Computed values

At the r2SCAN+U+rVV10 level, FeN3O3Cl (space group P63mc) shows a compression modulus of 13 GPa.

At the DFT (r2SCAN) level, an orthorhombic SrCaZn(100) slab (space group Pnma) shows a surface formation energy of 0.5 J m-2.

At the DFT (r2SCAN) level, a triclinic Ni7PtGe8(-111) slab (space group P-1) (spin polarisation off) shows an E_vac − EF of 4.6 eV.

According to DFT (r2SCAN), triclinic HfSe2S (space group P-1) has a total magnetic moment per atom of 0.0 Bohr magnetons per atom.

At the r2SCAN's bands fitted to HSE06's (with spin-orbit coupling) level, AsSe2 (space group P21) shows a bandgap of the input band structure (HSE06 with SOC) of 1.34 eV.

According to DFT (r2SCAN), monoclinic InAl3N4 (space group Cm) has a maximum electromechanical coupling coefficient k_t² of 4.0 %, a d33,max of 4.44 pC/N, a piezoelectric coefficient e33 along the direction of its maximum of 1.13 C m⁻², a highest e31,f of a substrate-clamped film of 0.89 C m⁻², a maximum piezoelectric voltage constant g33 of 47.5 mV m/N and a (e31,f²/ε)_max of 8.9 GPa.

At the DFT (PBEsol) level, PuPt3 (space group Pm-3m) shows an average phonon-limited current spin polarization of -85 %, a maximum spin polarization of the phonon-limited current over all directions of 85 % and a magnitude of the mean spin polarization P of the phonon-limited conductivity of 85 %.

According to r2SCANh, of the electrons alone, at long wavelengths, orthorhombic CdGaSbS (space group Pca2_1) has a refraction index of 2.896 and a birefringence Δn of 0.258.

At the DFT (r2SCAN) level, monoclinic AgZnGaS3 (space group Cm) shows a lattice contribution to the thermal conductivity along a at 300 K (Boltzmann transport, r2SCAN functional) of 2.68 W/mK, a component of the lattice thermal conductivity tensor along b at 300 K (DFT-r2SCAN, BTE) of 3.65 W/mK, a c-axis lattice thermal conductivity at 300 K from the Boltzmann transport equation with r2SCAN of 2.67 W/mK, a phonon mean free path at which the normalized cumulative κL reaches 0.5 (BTE with r2SCAN, T = 300 K) of 86.4 nm, a κL (avg., isotopically pure, 300 K, r2SCAN-BTE) of 3.10 W/mK and a proportion of heat-carrying phonon scattering due to four-phonon interactions in an r2SCAN BTE calculation at 300 K of 28.6 %.

At the r2SCAN+rVV10 level, a tetragonal Sr4Bi2O(001) slab (space group I4mm) shows a surface formation energy of 0.5 J m-2.

According to DFT (r2SCAN), triclinic PtSi3P2 (space group P1) has a lattice contribution to the thermal conductivity along a at 300 K (Boltzmann transport, r2SCAN functional) of 27.30 W/mK, a component of the lattice thermal conductivity tensor along b at 300 K (DFT-r2SCAN, BTE) of 29.86 W/mK, a c-axis lattice thermal conductivity at 300 K from the Boltzmann transport equation with r2SCAN of 27.58 W/mK, a phonon mean free path at which the normalized cumulative κL reaches 0.5 (BTE with r2SCAN, T = 300 K) of 399.0 nm, a κL (avg., isotopically pure, 300 K, r2SCAN-BTE) of 28.56 W/mK and a proportion of heat-carrying phonon scattering due to four-phonon interactions in an r2SCAN BTE calculation at 300 K of 2.2 %.

At the DFT (r2SCAN) level, V5SiB2 T2 phase shows an intermediate principal plasma energy normalized to the largest of 0.90, a fraction of incident solar radiation absorbed by a flat surface of 44 %, a light transmittance τv of a layer of thickness 10 nm under daylight illumination of 22 %, a −Re(ε)/Im(ε) at a wavelength of 350 nm of 0.00, a reflectance at 350 nm of 49 % and a reflectance contrast between polarisations at 350 nm of 3 points.

At the DFT (r2SCAN) level, orthorhombic Mn3Fe2SiC (space group Cmcm) shows a formation energy per atom of -0.1 eV/atom.

According to Boltzmann equation in r2SCAN, rhombohedral Zn5Te4S (space group R3m) has a relative coherence contribution to the lattice thermal conductivity at 300 K (BTE, r2SCAN) of 2.00 %, a ratio of maximum to minimum directional lattice thermal conductivity at 300 K from the Boltzmann transport equation with the r2SCAN functional of 1.03, a lattice contribution to the thermal conductivity along the least conducting axis at 300 K, calculated by solving the BTE with the r²SCAN functional of 5.94 W/mK, a r2SCAN Boltzmann-equation mean phonon linewidth relative to frequency at 300 K of 3.40 % and a r2SCAN direction-averaged lattice thermal conductivity κL at 300 K of 6.1 W/mK.

At the isotropic Eliashberg theory in r2SCAN level, tetragonal NdCoGa5 (space group P4/mmm) shows an isotropic Eliashberg Tc of 0.0 K.

At the r2SCAN+rVV10 level, Cs2Th2S5 (space group Cmce) shows a compression modulus of 47 GPa.